Simulation summary

Task: estimate the ωB97M-V//r²SCAN+rVV10 with a CCSD(T) cluster correction result for the etch step (*Si)GeH2F → *SiH + GeHF(g) (GeHF leaving) on Si(111) covered by 1 ML H (one per top Si atom) (1.15 nm² cell) (remark: r2SCAN+rVV10 missed its lab check on barriers; a higher saddle may lie on the way; other bonds change too; the products lie above the transition state; the saddle covers only a later part of the step).
Answer: activation barrier 1.32 eV and overall barrier (largest rise from any state to a later one, desorption included) 1.50 eV

Q: What does optB88-vdW//r²SCAN+rVV10 give for the reaction O-H* + SiMe2Cl2 → O-SiMe2Cl* + HCl (SiMe2Cl2 = dichlorodimethylsilane) on methylated amorphous SiO2 with 2.8 Si-CH3/nm² and 1.4 OH/nm² (model of SiOCH) (1.45 nm² cell) (remark: r2SCAN+rVV10 missed its lab check on barriers; one patch of a glass that a learned potential made; the slab may have a lower form)?
A: The activation barrier (from the adsorbed state) is 1.14 eV and the transition-state energy (relative to the separated reactants) is 0.37 eV.